Simulation summary

Task: estimate the DFT-r2SCAN result for HfMoMn (#74).
Answer: ΔV/V0 on N insertion 11.0 %, average binding energy per N atom in the voids 1.73 eV, nitrogen uptake in atoms per formula unit 1, ΔE vs. competing phases (N-filled host) 449 meV per atom and magnitude of ΔV per incorporated N atom 5.44 Å^3

Q: What does DFT-r2SCAN give for MgCo (#227)?
A: The ΔV/V0 on N insertion is 1.3 %, the average binding energy per N atom in the voids is 1.42 eV, the ΔE vs. competing phases (N-filled host) is 162 meV per atom and the magnitude of ΔV per incorporated N atom is 1.17 Å^3.